Computed values

crystal	case	method	remark	ΔE_diss(0 K) [eV]
gas-phase dissociation CoF(iPr-amd)⁺ → Co(iPr-amd) + F⁺	iPr-amd: N,N'-diisopropylacetamidinato	ωB97M-V//ωB97X-D3(BJ)	not checked against measurements; a ground state's spin is unsure	15.44
the gas-phase dissociation Fe(CO)4(NMe3)⁻ (in loosely held pieces) → Fe(CO)4⁻ + NMe3	-	ωB97M-V//ωB97X-D3(BJ)	not checked against measurements; the double hybrid and the other functionals disagree	0.17
the gas-phase dissociation Hf(NMe2)3(O2CH)⁺ → Hf(NMe2)2(O2CH)⁺ + NMe2	-	ωB97M-V//ωB97X-D3(BJ)	not checked against measurements	2.30
gas-phase dissociation AsH(OiPr)2⁻ → As(OiPr)2 + H⁻	-	ωB97M-V//ωB97X-D3(BJ)	not checked against measurements	2.19
gas-phase dissociation Sn(hmds)(OH)⁺ → Sn(hmds)⁺ + OH	hmds: bis(trimethylsilyl)amido	ωB97M-V//ωB97X-D3(BJ)	not checked against measurements	1.93
gas-phase dissociation LaCp2(SiH3)⁻ → LaCp2⁻ + SiH3	-	ωB97M-V//ωB97X-D3(BJ)	not checked against measurements; a ground state's spin is unsure; spin-contaminated	2.99
the gas-phase dissociation Cr(CO)5(NCMe)⁺ → Cr(CO)5⁺ + MeCN	NCMe: acetonitrile	ωB97M-V//ωB97X-D3(BJ)	not checked against measurements; far from the other functionals; the double hybrid and the other functionals disagree; a ground state's spin is unsure	2.06
gas-phase dissociation NbF5(thf)⁺ (in loosely held pieces) → NbF5 + THF⁺	thf: tetrahydrofuran	ωB97M-V//ωB97X-D3(BJ)	not checked against measurements	0.33
the gas-phase dissociation MnCp(CO)(N2)⁺ → MnCp(CO) + N2⁺	-	ωB97M-V//ωB97X-D3(BJ)	not checked against measurements; a ground state's spin is unsure	10.06
gas-phase dissociation Mn(OH)(hfac)⁻ → Mn(hfac) + OH⁻	hfac: hexafluoroacetylacetonato	ωB97M-V//ωB97X-D3(BJ)	not checked against measurements; spin-contaminated	4.72
the gas-phase dissociation CoCp(CO)(OH2)⁺ → Co(CO)(OH2)⁺ + Cp	-	ωB97M-V//ωB97X-D3(BJ)	not checked against measurements	2.80
the gas-phase dissociation NbCl5(py)⁺ → NbCl5⁺ + pyridine	py: pyridine	ωB97M-V//ωB97X-D3(BJ)	not checked against measurements	1.95
gas-phase dissociation Pt(CO)3(PMe3)⁻ (in loosely held pieces) → Pt(CO)2(PMe3)⁻ + CO	-	ωB97M-V//ωB97X-D3(BJ)	not checked against measurements	0.55
gas-phase dissociation S(NEtMe)2⁻ (in loosely held pieces) → S(NEtMe) + NEtMe⁻	-	ωB97M-V//ωB97X-D3(BJ)	not checked against measurements; the ion is at best metastable	1.04
gas-phase dissociation SeCl(NEt2)⁻ (in loosely held pieces) → Se(NEt2) + Cl⁻	-	ωB97M-V//ωB97X-D3(BJ)	not checked against measurements	0.72
the gas-phase dissociation PtHMe(cod)⁻ → PtH(cod) + CH3⁻	cod: 1,5-cyclooctadiene	ωB97M-V//ωB97X-D3(BJ)	not checked against measurements; the ion is at best metastable; a dipole-bound anion wouldn't show in this basis	2.91
gas-phase dissociation GeCpMe3⁻ (in loosely held pieces) → GeCpMe2⁻ + CH3	-	ωB97M-V//ωB97X-D3(BJ)	not checked against measurements; the ion is at best metastable	1.11
gas-phase dissociation Fe(CO)3(py)⁻ → Fe(CO)3⁻ + pyridine	py: pyridine	ωB97M-V//ωB97X-D3(BJ)	not checked against measurements; spin-contaminated; a ground state's spin is unsure	0.86
the gas-phase dissociation Sc(NHMe)3⁻ → Sc(NHMe)2⁻ + NHMe	-	ωB97M-V//ωB97X-D3(BJ)	not checked against measurements; the ion is at best metastable	3.36
gas-phase dissociation Ti(NH2)3(NMe2)⁺ → Ti(NH2)3 + NMe2⁺ (rearranged)	-	ωB97M-V//ωB97X-D3(BJ)	not checked against measurements; unsure, as CCSD(T) disagrees	1.64